DFT results

According to r²SCAN, CuO₆Se₂Zn in No. 14 has a K0 of 64 GPa.
According to r²SCAN, CoPt in No. 63 has a C44 of 90.3 GPa, a C55 of 82.6 GPa and a C66 of 40.7 GPa.
At the r²SCAN+rVV10 level, K₂SnTe₄Th in No. 10 shows a K 3p orbital occupancy per atom of 6.0, a potassium 3p band centre (filled states only, valence band top at zero) of -14.15 eV, a Th 6d orbital occupancy per atom of 2.4, a Th 5f orbital occupancy per atom of 0.6, a thorium 5f band centre (filled states only, valence band top at zero) of -1.43 eV and a Sn 5s orbital occupancy per atom of 1.9.
According to r²SCAN, CoMoNi₄ in No. 12 has a Mo 4d orbital occupancy per atom of 5.5, a band center ε_4d − EF of occupied Mo states of -3.39 eV, a Co 3d orbital occupancy per atom of 7.7, a band center ε_3d − EF of occupied Co states of -2.96 eV, a Ni 3d orbital occupancy per atom of 8.8 and a band center ε_3d − EF of occupied Ni states of -2.27 eV.